r2SCAN+rVV10 run on bare tungsten(110), tetrakis(dimethylamido)hafnium adsorbed on a full inhibitor layer of 1,2,4-triazole (bound by triazole → C2H3N3*; 2.7 per nm²), 1.48 nm² cell finished: smallest separation between an Hf atom of the molecule and an N atom of an inhibitor = 2.23 Å, Hf height of the precursor above the pristine layer's top heavy atom = 2.6 Å, adsorbate net charge from Bader analysis = 0.06 e
r2SCAN+rVV10 run on bare copper(111), tetrakis(dimethylamido)hafnium adsorbed on a full inhibitor layer of pyrrole (bound by pyrrole → C4H4N* + ½ H2; 4.0 per nm²), less one molecule per cell,, 1.48 nm² cell (remark: the inhibitors move aside, over an unknown barrier) finished: smallest separation between an Hf atom of the molecule and an N atom of an inhibitor = 2.43 Å, d_min(N_molecule–Cu_surface) = 2.07 Å, Hf height of the precursor above the pristine layer's top heavy atom = -0.4 Å, adsorbate net charge from Bader analysis = 0.29 e
r2SCAN+rVV10 run on bare ruthenium(0001), tetrakis(tert-butoxo)hafnium adsorbed on a full inhibitor layer of pyridine (bound by pyridine → pyridine*; 2.5 per nm²), less one molecule per cell,, 1.57 nm² cell finished: smallest separation between an Hf atom of the molecule and an N atom of an inhibitor = 2.48 Å, Hf height of the precursor above the pristine layer's top heavy atom = 2.1 Å, adsorbate net charge from Bader analysis = -0.04 e